| formula | system | theory | remark | ⁷¹Ga quadrupolar coupling constant C_Q [MHz] |
|---|---|---|---|---|
| amorphous form of InGaZnO4 | Ga atom (bonded to 4 O; 3.14 Å from the defect) at an O vacancy (charge 0; the missing O was bonded to 2 Ga and 1 Zn; nearest metals Ga at 1.3 Å, Zn at 1.9 Å, Ga at 2.5 Å, Ga at 3.1 Å and Zn at 3.4 Å) | LAK on r2SCAN geometries | such values missed their lab check; a learned potential made the glass; the sign means little, as η is near 1 | 17.5 |